DFT results

With PBEsol+D3(BJ), we obtain for CaMg₂As₂ (P3̄m1, #164) (remark: doubtful: it includes the strain energy of another functional's geometry) a formation energy of -0.9 eV per atom.

Calculations on Cd₂Zn₃O₅ (Cm, #8) with DFT (r2SCAN) yield a formation energy of -1.4 eV per atom.

Calculations on LaCu₂Zn₂ (I4/mmm, #139) with AM05 yield a formation energy of -0.2 eV per atom.

Calculations on Ir2CuAl (P4mm) with PET-MAD-S 1.6 (machine-learned potential) yield a formation energy of -0.2 eV per atom.